Simulation summary

According to r²SCAN+rVV10, rutile-type SnO2(100) covered by Ru(0001) (remark: the interface didn't stay intact) has a spacing of 1.37 Å.